DFT results

diamond-cubic germanium, point defect Se_Ge, ground-state structure at each charge state q; DFT-r2SCAN; relaxation volume of the defect with charge +1, electron chemical potential at the VBM 11.9 Å^3; relaxation volume for q = +1, E_F at the CBM 19.4 Å^3; strain derivative of the defect formation energy, dE_f/dε, for biaxial tension in the (001) plane, q = +1, E_F at the VBM -70 meV/%; strain derivative of the defect formation energy under uniaxial tension along [110], charge state +1, Fermi level at the VBM -34 meV/%